The Zr–Y complex (Zr_Hf–Y_Hf) in baddeleyite-type hafnium dioxide (charge 0, spin 1/2, about C1 symmetry, nucleus: Hf with 7 O at 2.04 to 2.21 Å, 2.14 Å from the atom with the most spin) was studied in hybrid DFT (HSE06) (remark: the isotropic part lacks core polarization), where its ¹⁷⁷Hf isotropic hyperfine parameter a_iso equals -18.0 MHz and its ¹⁷⁷Hf dipolar HFC A_dip (A∥ = A_iso + 2A_dip) equals -0.77 MHz.